Computed values

When a full inhibitor layer of hexafluoroacetylacetone (enol) (bound by Hhfac → C5HO2F6* + ½ H2) on bare TiN(100) (1.78 nm² cell, 2.8 molecules per nm²) is calculated with r²SCAN+rVV10 (remark: the full layer is bonded otherwise than a lone molecule), the mean d_O-Ti at the adsorbate-surface interface is 1.95 Å, the mean d_F-Ti at the adsorbate-surface interface is 2.37 Å, the average Bader charge on each molecule's largest adsorbed fragment is -1.00 e and the shift in the slab cell's dipole moment on inhibitor coverage, relative to the uninhibited surface (positive end towards vacuum counted as positive) is -1.85 e Å.